Computed values

Within RPBE, SnNbSr2O6 (C2/m) is found to have a theoretical E_gap of 0.00 eV.